Simulation summary

1. Mn₃SSe₂ (C2/m), under biaxial strain of +4.5% in the (010) plane: DFT-HSE06 largest spin moment on one atom 4.434 μB
2. MnCr₂Se₄ (C2/m): DFT-PBEsol largest spin moment on one atom 3.841 μB